DFT-r2SCAN run on Sr3MgIn [Cmcm] finished: real part of the dielectric constant at a wavelength of 633 nm = -5.8, ε2 at 633 nm = 7.4